First-principles data

DFT-r2SCAN predicts that Ti2Cu2La2Ba2O11 (P4/mmm) has a magnetization M of 0.00 μB/atom.